Computed values

MgScSe2 (space group R3m), Cl_Se center (site 1 of 2), 1 of 14 replaced by DFT-r2SCAN → DOS within ~0.4 eV of E_F 0.500 states/eV per atom
Al4Ni2PtRu (space group P4/mmm), Cu_Ni center (site 1 of 2), 1 of 8 replaced by DFT-PBEsol → DOS within ~0.4 eV of E_F 0.379 states/eV per atom
AgPt2Sc (space group I4/mmm), Li_Ag center, 1 of 8 replaced by r2SCAN+SOC → DOS within ~0.4 eV of E_F 0.328 states/eV per atom
Cu3OTi3 (space group Fd-3m), Ag_Cu center (6-fold site), 1 of 12 replaced by mBEEF → DOS within ~0.4 eV of E_F 0.845 states/eV per atom
CoNiSi (space group Pnma), Mo_Co center, 25% Mo substitution by DFT-HSE06 → DOS within ~0.4 eV of E_F 0.254 states/eV per atom, spin polarisation near the Fermi level -13.41 %, cell spin magnetic moment 5.146 Bohr magnetons, maximum site-projected spin moment 1.751 Bohr magnetons
CsF5Pd2 (space group C2/c), H_i (q = 0) center, 32-atom supercell by DFT-r2SCAN → DOS within ~0.4 eV of E_F 0.247 states/eV per atom
Al3Co3CuRu (space group P4mm), V_Al (q = 0) center (next to 5 Al, 5 Co and 4 Ru), 32-atom supercell by DFT-HSE06 → DOS within ~0.4 eV of E_F 0.271 states/eV per atom, spin polarisation near the Fermi level 4.46 %, cell spin magnetic moment 20.94 Bohr magnetons, maximum site-projected spin moment 2.279 Bohr magnetons
D022 Pd3V, W_V center, 1 of 8 replaced by TASK → DOS within ~0.4 eV of E_F 0.823 states/eV per atom, spin polarisation near the Fermi level 44.24 %, maximum site-projected spin moment 2.317 Bohr magnetons
AlCo8Ti3 (space group Pmmm) by DFT-PBEsol (remark: doubtful: the average over energy may be far from the value at the Fermi level itself, and can even change the other way) → DOS within ~0.4 eV of E_F 1.141 states/eV per atom
PtRh3 (space group I4/mmm), V_Rh (q = 0) center (site 1 of 2), 32-atom supercell by DFT-PBEsol → DOS within ~0.4 eV of E_F 1.489 states/eV per atom
C15 Cr2Nb (space group Fd-3m), Ag_Nb center, 1 of 8 replaced by HSE03 → DOS within ~0.4 eV of E_F 0.612 states/eV per atom
GeMoSi3W (space group Cmcm) by HISS → DOS within ~0.4 eV of E_F 0.059 states/eV per atom
Hg8TaZr7 (space group Fmmm), near pair by DFT-HSE06 → DOS within ~0.4 eV of E_F 0.709 states/eV per atom
CaPd4Sn2Sr (space group P-6m2), In_Sn center, 1 of 8 replaced by vdW-DF2 → DOS within ~0.4 eV of E_F 0.499 states/eV per atom
Sc3Se2Si (space group C2/c) by r2SCAN+D3(BJ)-ATM → DOS within ~0.4 eV of E_F 0.319 states/eV per atom
Ca2Pt4Sn3Zn (space group P-4m2), V_Pt (q = 0) center (site 2 of 3), 30-atom supercell by DFT-PBEsol → DOS within ~0.4 eV of E_F 0.473 states/eV per atom
Ba2AgAuAs2 (space group P-6m2) by r2SCAN-L → DOS within ~0.4 eV of E_F 0.066 states/eV per atom
AlHfInZr (space group P4mm) by DFT-HSE06 → DOS within ~0.4 eV of E_F 0.532 states/eV per atom
Cu2Ga2ScY (space group P-3m1), Pb_Ga center, 1 of 12 replaced by DFT-PBEsol → DOS within ~0.4 eV of E_F 0.566 states/eV per atom
Ge2Si2TaW (space group P4/mmm), V_Ge (q = 0) center, 24-atom supercell by DFT (LDA) → DOS within ~0.4 eV of E_F 0.410 states/eV per atom
LaMg2Pt (space group Cmcm), In_Mg center, 1 of 12 replaced by DFT (LDA) → DOS within ~0.4 eV of E_F 0.572 states/eV per atom
HfZrCS (space group P-6m2), Ge substituting for C, 1 in 8 by DFT-HSE06 → DOS within ~0.4 eV of E_F 0.189 states/eV per atom
Ca5Cu2In (space group Fmmm), neutral In-on-Ca antisite (14-fold site), 32-atom cell by DFT-r2SCAN → DOS within ~0.4 eV of E_F 0.638 states/eV per atom
Rh7Ta (space group Fm-3m), Ta_Rh (q = 0) center (next to 12 Rh), 32-atom supercell by MS-PBEl → DOS within ~0.4 eV of E_F 0.940 states/eV per atom